DFT results

Q: What does band alignment (HSE06, as a correction to r2SCAN) give for a (110)-oriented monoclinic O6 Si2 Zr1 surface (#15) (remark: about 1.4 eV more on a face of like energy)?
A: The barrier for holes from InP by HSE06 is 2.64 eV.

Q: What does band alignment (HSE06, as a correction to r2SCAN+rVV10) give for the (100) surface of Cs2AgBiF6 (Fm-3m) (against: InP) (remark: about 1.3 eV more on a face of like energy)?
A: The barrier for holes from InP by HSE06 is -0.48 eV and the limiting barrier from InP by HSE06 is -0.48 eV.